DFT results

At the HSE06 level, Pd3Th (Pm-3m) shows a calculated band gap of 0.00 eV.
At the HSE06 level, BiMoO4 (Pna21) shows a calculated band gap of 0.32 eV.
At the r2SCAN level, V2Mn3CoGa2 (R3m) shows a calculated band gap of 0.00 eV.
At the HSE06 level, gallium arsenate (GaAsO4) (C2221) shows a calculated band gap of 5.44 eV.